Simulation summary

## MgNi2(PO4)2 in C2/c
HSE06 results
highest Ni on-site moment magnitude within atom-centered spheres: 1.73 μ_B

## monoclinic K3Co2O4 in C2/c
HSE06 results
highest Co on-site moment magnitude within atom-centered spheres: 1.68 μ_B

## triclinic NiV3O8 in P1
HSE06 results
highest Ni on-site moment magnitude within atom-centered spheres: 1.68 μ_B
highest V on-site moment magnitude within atom-centered spheres: 0.74 μ_B

## orthorhombic Mn4O3F5 in Imm2
HSE06 results
highest Mn on-site moment magnitude within atom-centered spheres: 3.81 μ_B